r2SCAN gives SrAlSi₅O₂N₇ (P1, #1) a formation energy of -1.75 eV/atom. r2SCAN predicts that MgInSi (P2₁/m, #11) has a Si–Si nearest-neighbor distance of 2.38 Å, a shortest In–Si bond length of 2.70 Å and a shortest Mg–Si bond length of 2.74 Å. r2SCAN gives Sr₂CaPd₄Zn₃ (P4̄m2, #115) a DOS at E_F of 0.41 per eV per atom. r2SCAN gives Li₄TiSe₄ (I4̄2m, #121) an E_g (r2SCAN, no SOC) of 2.33 eV. r2SCAN+rVV10 gives Fe3Te2 (Ibam) a principal component of the electric field gradient at the tellurium site of -4.18 ×10²¹ V/m² and an asymmetry parameter η of the Te EFG tensor of 0.43. r2SCAN predicts that La4Ir2F (Fd-3m) has a B_0 of 53 GPa. HSE06 gives Li₂Ni₃SbO₈ (R3̄, #148) a calculated band gap E_g of 2.30 eV. r2SCAN+U predicts that Tl₃NpI₂Br₆ (C2/m, #12) has a shortest Np–Br bond length of 2.77 Å, a shortest Tl–I bond length of 3.03 Å and a shortest Tl–Br bond length of 3.25 Å. r2SCAN+rVV10 gives CsPa₂S₅ (Immm, #71) a Pa-6d N(E_F) per eV per Pa atom of 0.073, a Pa-5f N(E_F) per eV per Pa atom of 0.97 and a S-3p N(E_F) per eV per S atom of 0.022. r2SCAN predicts that TbPdSn (Pnma) has a Re ε_r at 633 nm wavelength of 0.51 and an imaginary dielectric function ε_2(633 nm) of 13. r2SCAN predicts that SrPdAlSi₂ (I4̄m2, #119) has a ħω_p of 4.44 eV, a root-mean-square Fermi velocity of 7.60 ×10⁵ m/s, a ρ_0 × λ of 19.9 ×10⁻¹⁶ Ω m², a minimum plasma energy ħω_p of 3.66 eV, a maximum plasma frequency of 4.79 eV and a resistivity scaling figure of merit ρλ for the best axis of 17.9 ×10⁻¹⁶ Ω m². r2SCAN shifted to the HSE06 gap gives Cu₇P₁₂S₉Cl₇ (P6₃mc, #186) a direct-transition absorption onset at α = 1 × 10⁴ cm⁻¹ of 2.96 eV, a calculated absorption onset energy minus bandgap of 0.27 eV, a direct-transition absorption onset at α = 10 × 10⁴ cm⁻¹ of 3.30 eV, a direct-transition absorption coefficient α(589 nm) of 0.00 per μm and a maximum theoretical PV efficiency for a 0.5-micrometer-thick absorber (direct absorption only) of 4.5 %.